Computed values

[r²SCAN+rVV10] a 3-atom Bi cluster on bare wurtzite ZnO(10-10), lowest flat-lying form: shortest Bi-Bi distance within the cluster = 2.96 Å, shortest distance to a surface O atom = 2.20 Å, net Bader charge on the cluster = 0.73 e, net Hirshfeld spin moment on the cluster = 0.5 μB, adhesion energy against the free cluster frozen in this shape (positive if bound) = 3.07 eV
[r²SCAN+rVV10] 6-atom Bi cluster on the bare TaC(100) surface, most stable flat-lying geometry: shortest Bi-Bi distance within the cluster = 3.04 Å, shortest distance to a surface C atom = 2.30 Å, net Bader charge on the cluster = -0.25 e, net Hirshfeld spin moment on the cluster = 0.0 μB, adhesion energy against the free cluster frozen in this shape (positive if bound) = 9.41 eV